Within r²SCAN, hexagonal Ca1 N2 Ta1 (P6_3/mmc) is found to have a magnetic moment of 0.00 μ_B/atom.